Calculated properties

At the r2SCAN with HSE06 band edges level, a Zr vacancy in scheelite-type ZrGeO4 (growth conditions giving the lowest defect formation energy) (remark: further charges may be stable) shows a defect formation energy at the valence band maximum (q = -4) of 15.55 eV.

According to DFT (r2SCAN), a (011)-oriented Rb2Pt3US6 surface (Fmmm, orthorhombic) (terminated by 2 S, with RbS beneath, from the bulk band edges) has a VBM depth below vacuum of 4.7 eV.

At the r2SCAN+rVV10 with HSE06 band edges level, Re on W's site in 3R-WSe2 (R3m) (in the growth that favours it most) shows a defect formation energy at mid-gap of 0.74 eV.

At the r2SCAN with HSE06 band edges level, the O self-interstitial in Sm(IO3)3 (P21/c, monoclinic) (remark: further charges may be stable; 4f levels left out) shows a (+2/0) defect level above the top of the valence band of 1.52 eV, a (+2/0) defect level below the bottom of the conduction band of 3.48 eV, a (0/−2) defect level above the top of the valence band of 2.64 eV and a (0/−2) defect level below the bottom of the conduction band of 2.35 eV.

At the DFT (r2SCAN) level, Si incorporated on the Sc sublattice paired with a Sc vacancy in C-type Sc2O3 (remark: the host may rearrange around Si_Sc–v_Sc(+2); the host may rearrange around Si_Sc–v_Sc(+1)) shows a (+2/+1) defect level above the top of the valence band of 0.06 eV.

At the hybrid DFT (HSE06) level, Cu on the Ti site in CuTiPSe5 (P-1, triclinic) (Wyckoff site 2i, x = 0.23, y = 0.5, z = 0.5) (remark: further charges may be stable) shows a (−1/−2) defect level above the top of the valence band of 0.60 eV and a (−1/−2) defect level below the bottom of the conduction band of 0.33 eV.

According to DFT (r2SCAN), the (111) surface of Nb3Ir (Pm-3n) (ending in half a plane of Ir over 3 Nb) has a shift of the outer Ir atoms toward the vacuum, relative to the slab midplane of -0.42 Å.

At the DFT (r2SCAN) level, the (10-2) surface of Na2Si2O5 (P21/c) (ending in Na over 2 O, from the bulk band edges) shows a VBM depth below vacuum of 6.7 eV.

At the DFT (r2SCAN) level, Mg incorporated on the Zn sublattice paired with Si incorporated on the Zn sublattice in B4 ZnO shows a binding energy of the complex (> 0 is attractive) for (Mg_Zn-Si_Zn)^•• from Mg_Zn^× + Si_Zn^•• of -0.01 eV.

According to hybrid DFT (HSE06), As on the Ga site paired with a Ga vacancy in cubic GaAs (remark: As_Ga–v_Ga(+1) can rearrange into a lower defect; As_Ga–v_Ga can rearrange into a lower defect) has a (+1/0) defect level above the top of the valence band of 0.05 eV and a (+1/0) defect level below the bottom of the conduction band of 1.30 eV.

At the r2SCAN+rVV10 with HSE06 band edges level, the S self-interstitial in tungstenite (WS2) (P63/mmc, hexagonal) (growth conditions giving the lowest defect formation energy) (remark: further charges may be stable) shows a defect formation energy at the valence band maximum (q = 0) of 2.84 eV, a defect formation energy at the valence band maximum (q = -1) of 4.73 eV and a defect formation energy at the valence band maximum (q = -2) of 7.09 eV.

At the hybrid DFT (HSE06) level, a (100)-oriented LiScSi2O6 clinopyroxene surface (C2/c, monoclinic) (terminated by a half layer of O, with O, Si, a half layer of O and LiSc beneath, from the bulk band edges) shows an E_vac − E_CBM of 2.2 eV.

At the r2SCAN+rVV10 level, Sr2NiPt (R3m, rhombohedral) shows a volume per atom of 30 Å³/atom.

At the hybrid DFT (HSE06) level, a (11-1)-oriented CaWO4 surface (P2/c, monoclinic) (O-terminated, with O and O beneath, from the bulk band edges) shows a VBM depth below vacuum of 8.5 eV.

According to r2SCAN+rVV10, the (001) surface of BaCaMnTe3 (Cmcm) (ending in half a plane of Ca over Te) has a shift of the outer Ca atoms toward the vacuum, relative to the slab midplane of -0.19 Å.

According to hybrid DFT (HSE06), O on N's site next to interstitial N in wurtzite AlN (P63mc) (remark: O_N–N_i(-2) has rearranged away from the named sites; shallow levels aren't counted) has a most negative thermodynamically stable charge state of -2 e.

According to hybrid DFT (HSE06), O incorporated on the P sublattice paired with Se incorporated on the P sublattice in zincblende InP has a spin magnetic moment in the +2 charge state of 0 Bohr magnetons.

According to r2SCAN+rVV10 with HSE06 band edges, Se on the In site in Zn3In2Se6 (R3, rhombohedral) (lattice site 3a (0 0 0.16), growth environment most favourable for its incorporation) has a defect formation energy at the valence band maximum (q = +1) of 1.00 eV, a defect formation energy at the valence band maximum (q = 0) of 1.73 eV, a defect formation energy at the valence band maximum (q = -1) of 2.78 eV, a defect formation energy at the valence band maximum (q = -2) of 4.94 eV and a defect formation energy at the valence band maximum (q = -3) of 6.98 eV.

According to r2SCAN with HSE06 band edges, Al on the Si site in MgAl2SiN4 (I-42m, tetragonal) (growth conditions giving the lowest defect formation energy) (remark: further charges may be stable) has a defect formation energy at mid-gap of 0.99 eV.

At the DFT (r2SCAN) level, the (11-20) surface of CdCN2 (R-3m) (ending in CdCN2 over CdCN2, from the bulk band edges) shows an E_vac − E_CBM of 2.3 eV.

Experiment gives AgBi3S5 (C2/m) a formation enthalpy of -323.4 kJ/mol (298 K, EMF). At the DFT (r2SCAN) level, pavonite (AgBi3S5) shows a formation energy from the elements of -0.4 eV per atom.

At the DFT (r2SCAN) level, the (100) surface of Ti2NiP5 (Pnma) (ending in P over P and TiNi) shows an E_surf of 1.4 J/m².

According to PBE0, Na on Ca's site next to a vacancy of Ca in CaF2 (Fm-3m) (remark: the host may rearrange around Na_Ca–v_Ca(0); the host may rearrange around Na_Ca–v_Ca(-1)) has a (0/−1) defect level above the top of the valence band of 1.83 eV.

At the r2SCAN+rVV10 level, a (100)-oriented Mg(ClO4)2·2H2O surface (C2/m, monoclinic) (O-terminated, with O and 2 H beneath, from the bulk band edges) shows an E_vac − E_CBM of 2.0 eV.

According to r2SCAN+rVV10, a random alloy of Cu2Ge0.467Sn0.533Te3 (Imm2) has a ΔE_mix of 2.0 meV/atom, an alloy interaction parameter of 0.049 eV per shared site, a ρ of 6.14 g/cm^3 and a V/V_Vegard − 1 of 0.0 %.

According to hybrid DFT (HSE06), N incorporated on the Te sublattice in ordered CdTe0.875Se0.125 (F-43m, cubic) (4a site at (0, 0, 0)) has a (0/−1) defect level above the top of the valence band of 0.08 eV and a (0/−1) defect level below the bottom of the conduction band of 1.32 eV.

At the DFT (r2SCAN) level, a random alloy of CuAlS0.214Se1.786 (I-42d) shows a volume per atom of 21 Å³/atom.

According to hybrid DFT (HSE06), Sb on Al's site in InAl2Sb3 (Cc) (site 4a at 0.0 0.42 1.0) has a (+2/+1) defect level above the top of the valence band of 0.60 eV, a (+2/+1) defect level below the bottom of the conduction band of 1.02 eV, a (+1/0) defect level above the top of the valence band of 1.00 eV, a (+1/0) defect level below the bottom of the conduction band of 0.62 eV, a (0/−1) defect level above the top of the valence band of 1.54 eV and a (0/−1) defect level below the bottom of the conduction band of 0.08 eV.

At the DFT (r2SCAN) level, a (11-21)-oriented Zr3O surface (P6322, hexagonal) (terminated by 3 Zr, with O beneath) shows a workfunction of 3.8 eV.

In the lab, Te (P3121) shows an ionisation energy of 4.9 eV (sum of gap and electron affinity). At the r2SCAN+rVV10 level, a (11-20)-oriented trigonal Te surface (P3121, trigonal) (terminated by 2 Te, with Te beneath, from the bulk band edges) shows a VBM depth below vacuum of 4.7 eV.

According to DFT (r2SCAN), a (100)-oriented half-Heusler YPdSb surface (YSb-terminated, with Pd beneath) has a workfunction of 3.1 eV.

According to hybrid DFT (HSE06), a (101)-oriented Ba2Cu2CoO2S2 surface (I4/mmm, tetragonal) (terminated by a half layer of Ba, with O beneath, from the bulk band edges) has an E_vac − E_CBM of 0.2 eV.